* clean (100)-oriented TiN surface, surface Ti atom (bonded to 5 N, and to Si of the adsorbate; level with the adsorbate-free surface's top heavy atom) beside the adsorbed product of the step SiH2I2 → SiH2I* + I*, adsorbed at an areal density of 0.86/nm²: r²SCAN+rVV10 (remark: the program warned about the relaxation's electronic state; the product may have lower forms) shortest Ti-N bond distance 2.09 angstrom, length of the longest titanium–nitrogen bond 2.16 angstrom, titanium–silicon bond distance to the adsorbate 2.64 angstrom